First-principles data

* Ga3B19N16 (space group P-3m1), (0001) surface: r²SCAN vacuum work function 4.24 eV
* Si₃As₄O₁₂ (space group C2): HSE calculated smallest direct band-gap energy Eg,dir 4.93 eV, calculated Eg^SOC 4.88 eV